| formula | symmetry | system | functional | remark | result |
|---|---|---|---|---|---|
| SnGeS2TeSe | - | sheet, +3% uniaxial strain in its plane, at right angles to a shortest lattice vector | rSCAN | - | density of electronic states g(E) within roughly 0.2 eV on either side of the Fermi level 0.247 states/eV per atom |
| MoSiC2 | P3m1, No. 156 | - | DFT-r2SCAN | doubtful | density of electronic states g(E) within roughly 0.2 eV on either side of the Fermi level 0.246 states/eV per atom |
| TiTaC2 | R-3m, No. 166 | - | DFT-PBEsol | - | density of electronic states g(E) within roughly 0.2 eV on either side of the Fermi level 0.293 states/eV per atom; avg. Fermi velocity v_F 6.850 10⁵ m/s |
| Hf2ZrTiN4 | C2/m, No. 12 | shear strain of +4.5% between the [001] and [010] directions | DFT (LDA) | - | density of electronic states g(E) within roughly 0.2 eV on either side of the Fermi level 0.359 states/eV per atom |
| InNi2Sb | P-6m2, No. 187 | - | revPBE | - | density of electronic states g(E) within roughly 0.2 eV on either side of the Fermi level 0.566 states/eV per atom; avg. Fermi velocity v_F 6.051 10⁵ m/s |
| PbHfNP | - | free-standing 2D crystal | DFT-PBE | - | density of electronic states g(E) within roughly 0.2 eV on either side of the Fermi level 0.324 states/eV per atom |
| vulcanite CuTe | - | - | DFT (LDA) | - | density of electronic states g(E) within roughly 0.2 eV on either side of the Fermi level 0.352 states/eV per atom; avg. Fermi velocity v_F 7.346 10⁵ m/s |
| VMoS2Se2 | P3m1, No. 156 | (0001) in-plane biaxial strain of +0.75% | PBE+D3(BJ) | doubtful: the average over energy may be far from the value at the Fermi level itself, and can even change the other way | density of electronic states g(E) within roughly 0.2 eV on either side of the Fermi level 0.289 states/eV per atom |
| SnMnO3 | R-3, No. 148 | using the CoMnO3 cell parameters | DFT (LDA) | - | density of electronic states g(E) within roughly 0.2 eV on either side of the Fermi level 0.522 states/eV per atom; spin polarisation of the electronic states near the Fermi level -91.51 %; maximum spin magnetic moment on a single atom 1.848 μ_B |
| NaV2S4 | P2/m, No. 10 | using the NaCr2S4 cell parameters | DFT-PBE | - | density of electronic states g(E) within roughly 0.2 eV on either side of the Fermi level 0.879 states/eV per atom; spin polarisation of the electronic states near the Fermi level 92.87 %; maximum spin magnetic moment on a single atom 1.480 μ_B |
| Na2Ti2Sb2O | I4/mmm, No. 139 | (110) in-plane biaxial strain of +1.2% | DFT-PBE | - | density of electronic states g(E) within roughly 0.2 eV on either side of the Fermi level 0.520 states/eV per atom; spin polarisation of the electronic states near the Fermi level -9.68 %; maximum spin magnetic moment on a single atom 0.173 μ_B; strain energy 1.056 meV atom⁻¹; average in-plane stress (σ_xx + σ_yy)/2 (tensile > 0) 0.857 GPa |
| B2 ScRu | Pm-3m | -3.6% uniaxial strain along [001] | DFT-PBEsol | - | density of electronic states g(E) within roughly 0.2 eV on either side of the Fermi level 0.885 states/eV per atom; avg. Fermi velocity v_F 5.264 10⁵ m/s; strain energy 15.04 meV atom⁻¹; uniaxial stress (tension positive) -8.655 GPa |
| BaSi | Cmcm, No. 63 | at p = 0.5 GPa | DFT-PBE | - | density of electronic states g(E) within roughly 0.2 eV on either side of the Fermi level 0.321 states/eV per atom |
| IrNi3Ge2Si2 | Pm, No. 6 | - | PW91 | - | density of electronic states g(E) within roughly 0.2 eV on either side of the Fermi level 0.287 states/eV per atom |
| SrScB4C4 | P4/m, No. 83 | -1% axial strain in the [110] direction | DFT-PBEsol | - | density of electronic states g(E) within roughly 0.2 eV on either side of the Fermi level 0.122 states/eV per atom; strain energy 1.396 meV atom⁻¹; uniaxial stress (tension positive) -4.334 GPa |
| Pt2Ir2SiGe3 | Pm, No. 6 | - | revTPSS | - | density of electronic states g(E) within roughly 0.2 eV on either side of the Fermi level 0.147 states/eV per atom |
| Mn | Fm-3m, No. 225 | - | DFT-PBEsol | doubtful | density of electronic states g(E) within roughly 0.2 eV on either side of the Fermi level 1.510 states/eV per atom; avg. Fermi velocity v_F 3.947 10⁵ m/s |
| Heusler LiRhGa2 | - | - | DFT-r2SCAN | - | density of electronic states g(E) within roughly 0.2 eV on either side of the Fermi level 0.347 states/eV per atom; avg. Fermi velocity v_F 9.012 10⁵ m/s; Voigt–Reuss–Hill shear modulus 41.37 GPa; Young's modulus (Voigt–Reuss–Hill average) 111.6 GPa; elastic stiffness c11 139.2 GPa; elastic stiffness c12 115.6 GPa |
| GeSi4C4Sn | P3m1 | - | AM05 | - | density of electronic states g(E) within roughly 0.2 eV on either side of the Fermi level 0.129 states/eV per atom |
| ordered SnS0.5Se1.5 | P3m1, No. 156 | - | DFT (LDA) | - | density of electronic states g(E) within roughly 0.2 eV on either side of the Fermi level 0.430 states/eV per atom |
| 1T-TiSe2 | P-3m1, No. 164 | (0001) in-plane biaxial strain of -2.4% | DFT (LDA) | - | density of electronic states g(E) within roughly 0.2 eV on either side of the Fermi level 0.329 states/eV per atom; avg. Fermi velocity v_F 4.826 10⁵ m/s; strain energy 11.10 meV atom⁻¹; average in-plane stress (σ_xx + σ_yy)/2 (tensile > 0) -3.776 GPa |
| W2MoCo | Fm-3m, No. 225 | +0.8% axial strain in the [111] direction | DFT-PBEsol | - | density of electronic states g(E) within roughly 0.2 eV on either side of the Fermi level 1.000 states/eV per atom; spin polarisation of the electronic states near the Fermi level -19.26 %; maximum spin magnetic moment on a single atom 1.129 μ_B; strain energy 0.952 meV atom⁻¹; uniaxial stress (tension positive) 2.662 GPa |
| LaIrSi3 | I4mm, No. 107 | (110) in-plane biaxial strain of -0.75% | vdW-DF-cx | - | density of electronic states g(E) within roughly 0.2 eV on either side of the Fermi level 0.326 states/eV per atom; strain energy 1.508 meV atom⁻¹; average in-plane stress (σ_xx + σ_yy)/2 (tensile > 0) -1.794 GPa |
| GeMoSi | P-62m | at 3 GPa | DFT-PBEsol | - | density of electronic states g(E) within roughly 0.2 eV on either side of the Fermi level 0.635 states/eV per atom |
| TaMoAs2Cl2 | Cm, No. 8 | +1.2% axial strain in the [001] direction | DFT (LDA) | - | density of electronic states g(E) within roughly 0.2 eV on either side of the Fermi level 0.478 states/eV per atom |
| TaSe2 | - | sheet, +1% uniaxial strain in its plane, at right angles to a shortest lattice vector | PW91 | - | density of electronic states g(E) within roughly 0.2 eV on either side of the Fermi level 0.798 states/eV per atom |
| SnSi4C2Ge3 | Cm, No. 8 | +2% uniaxial deformation along [001], cell otherwise fixed | DFT-PBE | - | density of electronic states g(E) within roughly 0.2 eV on either side of the Fermi level 0.128 states/eV per atom; strain energy 4.634 meV atom⁻¹; uniaxial stress (tension positive) 4.271 GPa |
| Ba2RuMnBi4 | I-4m2, No. 119 | (001) in-plane biaxial strain of +1.5% | AM05 | doubtful | density of electronic states g(E) within roughly 0.2 eV on either side of the Fermi level 1.102 states/eV per atom |
| NbWO4 | Cmmm | -2.4% biaxial strain in the (100) plane | DFT (LDA) | - | density of electronic states g(E) within roughly 0.2 eV on either side of the Fermi level 0.443 states/eV per atom; strain energy 31.33 meV atom⁻¹; average in-plane stress (σ_xx + σ_yy)/2 (tensile > 0) -19.41 GPa |
| Sr2RuPbO6 | P4/mmm | - | DFT-PBEsol | - | density of electronic states g(E) within roughly 0.2 eV on either side of the Fermi level 0.304 states/eV per atom; spin polarisation of the electronic states near the Fermi level -73.50 % |
| Ti3Co3Ge2Si | P-6, No. 174 | - | DFT-PBE | - | density of electronic states g(E) within roughly 0.2 eV on either side of the Fermi level 0.767 states/eV per atom; spin polarisation of the electronic states near the Fermi level 7.32 %; maximum spin magnetic moment on a single atom 0.177 μ_B |
| Cd5Al3 | Amm2, No. 38 | (001) in-plane biaxial strain of -0.5% | DFT-PBEsol | - | density of electronic states g(E) within roughly 0.2 eV on either side of the Fermi level 0.360 states/eV per atom; strain energy 0.514 meV atom⁻¹; average in-plane stress (σ_xx + σ_yy)/2 (tensile > 0) -0.682 GPa |